Calculated properties

According to r2SCAN, Hf<sub>4</sub>NiPd<sub>7</sub>Sn<sub>4</sub> [P-43m] (remark: doubtful: the cell and its end members may not have kept one structure) has an energy of mixing from HfPd2Sn and HfNi2Sn in the Fm-3m structure of 9.892 meV/atom.